DFT results

Task: estimate the r2SCAN+rVV10 result for La2O2(SO4) [C2/c, no. 15] (remark: without LO-TO splitting).
Answer: highest zone-center phonon frequency 1148 cm-1

Q: What does r2SCAN+rVV10 give for LiY3SiS7 [P6_3, no. 173]?
A: The computed least direct gap is 2.66 eV.

Task: estimate the r²SCAN result for Dy2OS2 [P21/c].
Answer: formation energy -2.98 eV/atom

Q: What does r²SCAN give for PdPS [Pbcn, no. 60]?
A: The electronic permittivity is 11.41, the lowest optical vibration at Γ is 14 cm⁻¹ and the highest vibration at Γ, with the longitudinal shift is 488 cm⁻¹.

Q: What does r²SCAN give for Ba2Au5Al5 [Amm2]?
A: The highest vibration at Γ, without the longitudinal shift is 374 cm⁻¹, the lowest optical vibration is 29 cm⁻¹ and the frequency of Ba in step with its own copies is 85 cm⁻¹.

Task: estimate the HSE06 result for HBTeO4 [P1, no. 1].
Answer: computed least direct gap 5.32 eV

Task: estimate the GGA-PBEsol result for K2TlSbS3 [P2_13, no. 198].
Answer: formation energy -0.77 eV/atom

Task: estimate the r2SCAN+rVV10 result for Ca2As [I4/mmm, no. 139] (remark: only rough, in a semimetal).
Answer: ratio of the second-greatest to the greatest of the three principal plasma energies 1

Task: estimate the r²SCAN result for Nb2BN [Cmcm, no. 63].
Answer: formation energy -1.06 eV/atom

Q: What does rev-vdW-DF2 give for NbS3 [P2_1/m, no. 11]?
A: The formation energy is -0.88 eV/atom.

Task: estimate the GGA-PBEsol result for LiHfS2 [R3m, no. 160].
Answer: density 6.19 g/cm³ and states at Fermi level 0.39 per eV per atom

Q: What does r²SCAN give for Pr4O5Se [Cm, no. 8]?
A: The energy above competing phases is 102 meV/atom.

Task: estimate the r2SCAN+rVV10 result for orthorhombic Ca2Si.
Answer: hole mass in the heaviest direction 1.82 mₑ, holes' distance to the next band at their edge 0.43 eV, electrons' least distance to the next band, among the states near their edge 0.69 eV, holes' least distance to the next band, among the states near their edge 0.33 eV, mean mass of the heavier carrier 0.54 mₑ and contrast between the electrons' and the holes' directions 36.9

Task: estimate the r2SCAN, of the electrons alone result for LiICl4 [P-1, no. 2].
Answer: birefringence 0.533 and refractive index 1.947

Q: What does r²SCAN give for LiPaN2 [I4_1/amd, no. 141]?
A: The density is 7.93 g/cm³, the energy above competing phases is -168 meV/atom and the cohesive energy is 5.99 eV/atom.

Task: estimate the r2SCAN+rVV10 with independent particles and HSE06's gap result for Cs2Ag3I7 [Pm, no. 6].
Answer: electronic permittivity by independent particles 5.28, spread of the onset of absorption between polarisations 1.93 eV, limiting solar efficiency of a film 500 nm thick 24.3 % and absorption coefficient at 589 nm 10.46 per μm

Q: What does r²SCAN give for Zn2In(BO3)Cl2 [R32]?
A: The net magnetic moment is 0.00 μB/atom.

Task: estimate the r2SCAN+rVV10 result for V2AlC MAX phase.
Answer: volume 11.8 Å³/atom

Q: What does r²SCAN give for KNaTi2O5 [Cm, no. 8]?
A: The volume is 14.8 Å³/atom.

Task: estimate the r²SCAN result for antiperovskite SrPt3P.
Answer: net magnetic moment 0.00 μB/atom

Q: What does r²SCAN give for InGa2AsTe3 [Cm, no. 8]?
A: The density is 5.51 g/cm³, the energy above competing phases is 41 meV/atom and the cohesive energy is 2.93 eV/atom.

Task: estimate the r2SCAN+rVV10 result for Sr2SnSe3S [Ama2, no. 40].
Answer: net magnetic moment 0.00 μB/atom

Q: What does r²SCAN give for Ca3Pt [Cmcm, no. 63] (wavelength: 633, thickness: 10)?
A: The least plasma energy over polarisations is 2.09 eV, the reflectance at 633 nm is 62 %, the plasmonic quality −ε1/ε2 at 633 nm is 0.64, the lightness L* is 82, the redness a* is -2 and the yellowness b* is 10.

Q: What does G₀W₀@r2SCAN (with r2SCAN's spin-orbit coupling added) give for Ba2H2Te [P-3m1]?
A: The computed least direct gap by G0W0 with spin-orbit coupling is 3.43 eV and the computed excess of the least direct gap over the band gap by G0W0 with spin-orbit coupling is 0.34 eV.

Q: What does r2SCAN+rVV10 give for NaGe2As2 [R-3m, no. 166]?
A: The net magnetic moment is 0.00 μB/atom.

Q: What does LDA give for MoB3 [R-3m, no. 166]?
A: The depth of absorption at 30.4 nm by TDDFT is 14.0 nm, the depth of absorption at 58.4 nm by TDDFT is 6.6 nm, the reflectance at 30.4 nm by TDDFT is 1.17 % and the reflectance at 58.4 nm by TDDFT is 34.4 %.

Task: estimate the HSE06 result for CaIn2SnO6 [R3, no. 146].
Answer: volume 12.8 Å³/atom

Task: estimate the PBEsol, harmonic result for CsNdHgSe3 [Cmcm, no. 63].
Answer: top of the phonon spectrum by PBEsol 192 cm⁻¹, most imaginary phonon (negative, or 0 if there is none) by PBEsol 0 cm⁻¹, lowest optical phonon at Γ (negative if imaginary) by PBEsol 28 cm⁻¹, mean frequency of Cs's vibrations by PBEsol 49 cm⁻¹, root-mean-square displacement of Cs along one axis at 298 K by PBEsol 0.178 Å and root-mean-square displacement of Cs along one axis at 0 K by PBEsol 0.0538 Å

Q: What does r²SCAN give for PtAu [P4/mmm, no. 123]?
A: The phonon-limited resistivity at 300 K along the best direction is 5.21 μΩ cm, the ratio of the highest to the lowest resistivity by direction is 1.06, the phonon-limited resistivity at 77 K by Ziman's formula in r2SCAN is 1.13 μΩ cm, the rise of the phonon-limited resistivity with temperature at 300 K in r2SCAN is 0.343 % per K, the Drude lifetime of the electrons at 300 K in r2SCAN is 18.4 fs and the plasma energy in r2SCAN is 7.08 eV.

Q: What does r2SCAN+rVV10 give for HfTiCCl2 [P-3m1, no. 164]?
A: The density is 6.20 g/cm³, the energy above competing phases is 15 meV/atom, the cohesive energy is 6.07 eV/atom and the states at Fermi level is 0.25 per eV per atom.

Q: What does r2SCAN, averaged at 300 K give for Pb2GaNbO6 [Cm, no. 8]?
A: The mean hole mass is 0.75 mₑ.

Q: What does r2SCAN+rVV10 give for Th2SiO6 [C2, no. 5]?
A: The density is 8.09 g/cm³, the energy above competing phases is 111 meV/atom and the cohesive energy is 7.62 eV/atom.